DFT results

When RuO4 adsorbed on Ru(0001) precovered with 11.8 H per nm² (1.02 nm² cell) is calculated with rev-vdW-DF2 (remark: it may split as it lands), the total net Bader charge summed over the adsorbate atoms is -1.65 e, the ΔΦ_ads is 0.33 eV and the maximum harmonic vibrational wavenumber of the adsorbate is 955 cm-1. We ran r²SCAN+rVV10 on a gain peak (mostly the bend of OH bonded to two Al and Mo) in the infrared difference spectrum (after less before, reacting groups only, field normal to the surface, 20 cm-1 line width) of the step O-H* + MoOCl4 → O-MoOCl3* + HCl on hydroxylated α-Al2O3(0001) surface with 15.3 bridging OH groups per nm² (1.4 nm² cell) (remark: not checked against measurements; the product may have lower forms) and found that its IR band strength gained per cell, quoted for a single line with the same peak height is 16 km/mol.